La2Mn2O5N (#5) | DFT-r2SCAN | net magnetic moment μ: 0.00 μB/atom
Cu2TeCl6 (#148) | r2SCAN+rVV10 | crystal density: 3.67 g/cm^3 | signed distance to the hull of all other phases (positive above): 61 meV/atom | cohesive energy per atom: 2.77 eV per atom
Zr3TiO8 (I-42m) | DFT-r2SCAN | volume: 11.1 Å³/atom
ThIrAs (#62), no spin | DFT-PBE | calculated E_g: 0.00 eV